Simulation summary

Formula  System  Theory  Remark  ZPE-uncorrected reaction energy (electronic energies only) [eV]  Gibbs free energy change at 200 °C for gaseous reactants and products each at 1 bar [eV]  Gibbs free energy change at 300 °C for gaseous reactants and products each at 1 bar [eV]  Gibbs free energy change at 400 °C for gaseous reactants and products each at 1 bar [eV]
reaction Ta((CH3)3CN)(N(CH3)2)3(g) + 4 SiH3Cl(g) → TaSi2(s) + CH3C(CH2)CH3(g) + 2 CH3NCH2(g) + 2 SiCl2(g) + 2 HCN(g) + 19/2 H2(g)  -  r²SCAN+rVV10//rev-vdW-DF2  this method missed its lab check, putting depositions too far uphill  10.50  1.80  0.28  -1.27
the reaction Rh(hfac)(CO)2(g) + 2 CH3OH(g) → Rh(s) + 3/2 C2H2(g) + 6 CO(g) + 6 HF(g)  hfac: hexafluoroacetylacetonate  optB88-vdW//rev-vdW-DF2  this method missed its lab check, putting depositions too far uphill  6.56  -1.84  -3.41  -4.99
reaction Ni(acac)2(g) + 2 SiH3Cl(g) → NiSi2(s) + 2 CH3C(O)CHCCH2(g) + H2(g) + 2 HCl(g) + 2 H2O(g)  acac: acetylacetonate  r²SCAN+rVV10//rev-vdW-DF2  this method missed its lab check, putting depositions too far uphill  3.96  0.81  0.19  -0.42
reaction Ir(C2H4)2Cp(g) + Al(CH3)3(g) → IrAl(s) + CpH(g) + 2 C2H4(g) + 2/3 C2H2(g) + 5/3 CH4(g)  -  r²SCAN+rVV10//rev-vdW-DF2  this method missed its lab check, putting depositions too far uphill  -0.89  -3.05  -3.47  -3.88
reaction Ir(acac)(CO)2(g) + 1/2 chd(g) → Ir(s) + Hacac(g) + 1/2 C6H6(g) + 2 CO(g)  Hacac: acetylacetone (enol), acac: acetylacetonate, chd: 1,3-cyclohexadiene  optB88-vdW//rev-vdW-DF2  this method missed its lab check, putting depositions too far uphill  1.06  -0.49  -0.78  -1.07
reaction Co(acac)3(g) + Al(CH3)3(g) → CoAl(s) + 4 CH3CCH(g) + 6 CO(g) + 7 H2(g)  acac: acetylacetonate  RPBE//rev-vdW-DF2  this method missed its lab check, putting depositions too far uphill  13.81  1.37  -0.79  -2.95
reaction MoH2(EtCp)2(g) + 7 N2H4(g) → Mo(s) + 14 HCN(g) + 17 H2(g)  -  optB88-vdW//rev-vdW-DF2  this method missed its lab check, putting depositions too far uphill  16.23  -3.72  -6.94  -10.21
formation of solid ruthenium from RuCl4(g) and 2 H2(g) with release of 4 HCl(g)  -  rev-vdW-DF2  this method missed its lab check, putting depositions too far uphill  -1.92  -2.53  -2.66  -2.79
reaction Sc(N(CH3)2)3(g) + 3 Al(CH3)3(g) → Al3Sc(s) + 3 CH3NCH2(g) + 3 C2H6(g) + 3 CH4(g)  -  optB88-vdW//rev-vdW-DF2  this method missed its lab check, putting depositions too far uphill  -0.67  -2.83  -3.28  -3.71
the reaction MoO2Cl2(g) + 5 SiH2Cl2(g) → MoSi2(s) + 3 SiCl2(g) + 6 HCl(g) + 2 H2O(g)  -  rev-vdW-DF2  this method missed its lab check, putting depositions too far uphill  6.05  2.93  2.27  1.62
the reaction Ni(dmap)2(g) + SiH3N(CH3)2(g) → NiSi(s) + 2 CH3N(CH3)CH2C(CH3)O(g) + CH3NCH2(g) + 3 H2(g)  dmap: 1-dimethylamino-2-propoxide  rev-vdW-DF2  this method missed its lab check, putting depositions too far uphill  1.30  -2.30  -2.93  -3.57
the reaction Ti(CH3CH(CH3)O)4(g) + 3/2 [AlH(CH3)2]2(g) → Al3Ti(s) + 4 CH3C(CH3)O(g) + 3/4 C2H4(g) + 2 H2(g) + 9/2 CH4(g)  -  rev-vdW-DF2  this method missed its lab check, putting depositions too far uphill  4.33  -1.72  -2.86  -3.99